Computed values

With AM05, we obtain for orthorhombic Co2PtNi4(010) surface (Imm2, orthorhombic) (film 8.7 angstroms in thickness) a vacuum work function of 4.65 eV.

With OFR2, we obtain for rhombohedral Mo2Si5C7 (R3m, rhombohedral) a density of states within about 0.4 eV of the Fermi energy of 0.267 states/eV per atom.

With HSE06+D3(BJ), we obtain for a sheet of TaWS2Se2 (Cm) (2 layers) (remark: doubtful) a vacuum work function of 5.95 eV.

With r2SCAN meta-GGA, we obtain for a neutral Au-on-Ge antisite (site 2 of 3) in La2MnAu3Ge4 (P-4m2) (30-atom cell) an average displacement of first-nearest-neighbor atoms away from the defect site of 0.162 Å and a maximum atomic displacement in the host lattice of 0.169 Å.

With PET-OMat-S (machine-learned potential), we obtain for a neutral titanium antisite on the ruthenium site in rhombohedral TiRuO3 (R-3, rhombohedral) (40-site supercell, all Δμ = 0 relative to the elemental phases) an E_form of -5.35 eV.

Calculations on rhombohedral Sc4Ru2ZnGa(11-20) surface (R-3m, rhombohedral) (film 11.4 angstroms in thickness) with GGA-PBEsol yield a density of states within about 0.2 eV of the Fermi energy of 0.747 states/eV per atom.

With r²SCAN+SOC, we obtain for the (10-10) surface of Pd3Au3Ag (P63/m) (12.9 Å film) (remark: doubtful: it includes the strain energy of another functional's geometry) a surface formation energy of 1.35 J/m2.

Calculations on triclinic NbV3S12 (P1, triclinic) with r²SCAN+D3(BJ) yield a density of states within about 0.4 eV of the Fermi energy of 0.347 states/eV per atom, a spin polarization P close to the Fermi level of 47.52 % and a max. atomic spin moment ms of 1.119 μB.

Calculations on rhombohedral Co3Cu2Al2 (R3m, rhombohedral) with EAM (force field) yield a VRH shear modulus G of 35.45 GPa, an aggregate Young's modulus Y (VRH) of 93.97 GPa, an elastic stiffness c11 of 144.4 GPa, an elastic stiffness c12 of 65.26 GPa, an elastic stiffness c13 of 54.16 GPa and an elastic stiffness c33 of 172.1 GPa.

With r2SCAN meta-GGA, we obtain for Sn substituting for Al (site 2 of 2) in D022 NbAl3 (I4/mmm) (1 in 27) a density of states within about 0.4 eV of the Fermi energy of 0.150 states/eV per atom.

Calculations on tetragonal SrBe2N2(100) surface (I4/mcm, tetragonal) (film 11.2 angstroms in thickness) with r2SCAN meta-GGA yield an electron affinity (EA) of 2.69 eV.

Calculations on Pb substituting for Al in TiNb2Ru4Al (R-3m) (1 in 4) with r2SCAN meta-GGA yield a cell parameter a of 4.394 Å, a c-axis length of 21.64 Å, a mean dopant-site bond length (CN = 8) of 2.765 Å and a relative variation of the volume per atom of 1.745 %.